[HSE06] adsorbed Sb atom (Sb_ad) on free-standing monolayer 1T-PtSe₂: highest thermodynamically stable charge state = 1 e, most negative stable charge state = -1 e
[DD-RSH-CAM] wurtzite OZn, H interstitial (remark: this method missed its lab check): maximum stable charge state, q_max = 1 e, lowest stable charge state = 0.00 e
[HSE06] cubic TeZn, Si-on-Te substitution (remark: a further charge may be stable): maximum stable charge state, q_max = 0.00 e, lowest stable charge state = -2 e
[HSE06] zinc-blende InP, Ru-on-In substitution: maximum stable charge state, q_max = 1 e
[r²SCAN with HSE06 band edges] polar orthorhombic O₂Zr, Mn-on-Zr substitution (remark: a lower state may be missing; a further charge may be stable; a charge may not be stable; the carriers may be the host's own; this method missed its lab check): maximum stable charge state, q_max = 3 e
[r²SCAN with HSE06 band edges] B₄C (Cm), Zn interstitial (remark: a lower state may be missing): maximum stable charge state, q_max = 2 e, lowest stable charge state = -2 e
[r²SCAN+rVV10 with HSE06 band edges] alpha-OSn (P4/nmm), Co interstitial (remark: a lower state may be missing; a further charge may be stable; this method missed its lab check): maximum stable charge state, q_max = 1 e, lowest stable charge state = 0.00 e
[r²SCAN+rVV10 with HSE06 band edges] AlSb (F-43m), Co on Al's site (remark: a further charge may be stable; this method missed its lab check): maximum stable charge state, q_max = 0.00 e
[HSE06] sinoite (N₂OSi₂), Fe-on-Si substitution (remark: this method missed its lab check): maximum stable charge state, q_max = 1 e, lowest stable charge state = -2 e
[HSE06] Al₂MgO₄ spinel, B-on-Mg substitution (remark: a lower state may be missing; a further charge may be stable; this method missed its lab check): maximum stable charge state, q_max = 1 e, lowest stable charge state = -1 e
[HSE06] wurtzite BeO, P-on-O substitution (remark: a further charge may be stable; not checked against measurements): maximum stable charge state, q_max = 5 e, lowest stable charge state = -1 e
[DD-RSH-CAM] α-quartz SiO2 (P3221), P on Si's site (remark: this method missed its lab check): maximum stable charge state, q_max = 1 e, lowest stable charge state = -1 e
[DD-RSH-CAM] ordered Hf₀.₅Zr₀.₅O₂ (P-1), F interstitial, atomically ordered alloy (remark: a lower state may be missing; the guest may have taken a host atom's site; this method missed its lab check): maximum stable charge state, q_max = 1 e
[r²SCAN with HSE06 band edges] zinc-blende Ge₀.₅Si₀.₅, Bi-on-Si substitution (remark: this method missed its lab check): maximum stable charge state, q_max = 1 e, lowest stable charge state = 0.00 e
[r²SCAN with HSE06 band edges] 3C-CSi (F-43m), N interstitial (remark: a lower state may be missing): maximum stable charge state, q_max = 2 e, lowest stable charge state = 0.00 e
[HSE06] 2H-MoSe₂, B-on-Mo substitution (remark: a lower state may be missing; not checked against measurements): maximum stable charge state, q_max = 0.00 e
[HSE06] ferroelectric LiNbO₃, Si-on-Li substitution (remark: a further charge may be stable): maximum stable charge state, q_max = 3 e, lowest stable charge state = 0.00 e
[DD-RSH-CAM] cristobalite-like GeSe₂ (I-42d), La-on-Ge substitution (remark: this method missed its lab check): maximum stable charge state, q_max = 1 e, lowest stable charge state = -1 e
[HSE06] 2H-WS2 (P63/mmc), interstitial P (remark: a lower state may be missing; this method missed its lab check): maximum stable charge state, q_max = 0.00 e, lowest stable charge state = -1 e
[HSE06] α-N₄Si₃ (P31c), Pb-on-Si substitution, Wyckoff position 6c, coordinated by 4 N at an average distance of 1.74 Å (remark: a further charge may be stable): maximum stable charge state, q_max = 0.00 e, lowest stable charge state = -2 e
[HSE06] diamond cubic Si (Fd-3m), Au interstitial (remark: a lower state may be missing; this method missed its lab check): maximum stable charge state, q_max = 1 e, lowest stable charge state = 0.00 e
[DD-RSH-CAM] Dy2O3 (Ia-3), interstitial Si (remark: a further charge may be stable; a lower state may be missing; this method missed its lab check): maximum stable charge state, q_max = 4 e, lowest stable charge state = 0.00 e
[r²SCAN+rVV10 with HSE06 band edges] 3R-MoS2 (R3m), Ta on Mo's site (remark: this method missed its lab check): maximum stable charge state, q_max = 0.00 e, lowest stable charge state = -1 e
[HSE06] zinc-blende AsGa, Mn-on-Ga substitution (remark: this method missed its lab check): maximum stable charge state, q_max = 0.00 e, lowest stable charge state = -1 e